First-principles data

Crystal, System, Functional, Remark, Oxygen net Bader charge per unit area [e/nm²]
the bcc Mo(110) / 7.1 O atoms per nm² / bcc Mo(110) junction, "listed from the bottom up, close-packed rows parallel", DFT-r2SCAN, an idealized interface; a lower structure may exist, -8.6
the CsCl-type RuAl(110) / 3.2 O atoms per nm² / CsCl-type RuAl(110) junction, "listed from the bottom up, close-packed rows parallel", DFT-r2SCAN, an idealized interface, -4.6
bcc Mo(110) / 29 O atoms per nm² / hcp Ru(0001) junction, "bottom layer named first, 14:15 surface-cell coincidence, residual strain ≤ 1.4%, close-packed rows at 11° to those of the preceding crystal", DFT-r2SCAN, an idealized interface; a lower structure may exist, -32.0